First-principles data

Calculations on Ga2FeCe [Cmcm, No. 63] with optB86b-vdW yield a density of states within about 0.2 eV of the Fermi level of 1.212 states/eV per atom.